r2SCAN+D3(BJ) run on Hf3PtS8 [P2/m], sheet, 2 layers finished: me* = 0.57 m_0
optPBE-vdW run on LaCN2F(100) slab [Cmcm], 7.7 Å film finished: ionisation energy = 5.32 eV
DFT-PBEsol run on full-Heusler SnCo2Ti finished: lattice constant a = 6.004 Å, density ρ = 8.731 g/cc, nearest-neighbor distance averaged over all atoms = 2.600 Å, minimum atomic pair distance r_min = 2.600 Å; vs experiment: a = 6.073 Å (L2_1), density = 8.49 g/cm³ (AlCu2Mn type, X-ray density)
r2SCAN+SOC run on InGa4AlSb6 [P2], P substituting for Sb (next to 1 Al, 2 Ga and 1 In), 1 in 24 (remark: doubtful: it includes the strain energy of another functional's geometry) finished: substitutional energy = -0.29 eV
BEEF-vdW run on FeRuCrGe [R3m], neutral Ge monovacancy, 32-atom cell (remark: doubtful) finished: net magnetic moment of the simulation cell (spin only) = 0.284 μB, largest atomic spin magnetic moment = 2.066 μB
DFT-HSE06 run on RuTi2(110) slab [Cmcm], 8.9 Å film (remark: doubtful: it includes the strain energy of another functional's geometry) finished: surface energy γ = 2.70 J/m2
DFT-r2SCAN run on CaAu4Ag2 [I4/mmm], neutral Ag interstitial, 28-atom cell finished: maximum host-atom displacement = 1.157 Å
vdW-DF-C09 run on ZrHfSSe3, neutral Se monovacancy (site 1 of 3) in a sheet, 48-atom cell (remark: doubtful) finished: WF = 5.09 eV